Simulation summary

crystal	space group	system	functional	calculated smallest direct gap [eV]	strain energy [meV atom⁻¹]	average in-plane normal stress (+ tensile, − compressive) [GPa]
KLi2F3	#71	-0.8% biaxial strain in the (010) plane	HSE06	9.429	0.374	-0.656